We ran transition-state theory on r2SCAN-D4//PBE0-D3(BJ) on the gas-phase reaction Ru(EtCp)2 + HF → Ru(EtCp)F + EtCpH (remark: not checked against measurements; the saddle lies below the separated products; the barrier from the reactants' complex may be much higher) and found that its log10 k$_{eff}$ (s⁻¹) per molecule at 100 Pa co-reactant pressure and 200 °C is -14.6, its log10 k$_{eff}$ (s⁻¹) per molecule at 100 Pa co-reactant pressure and 300 °C is -10.2 and its log10 k$_{eff}$ (s⁻¹) per molecule at 100 Pa co-reactant pressure and 400 °C is -7.2.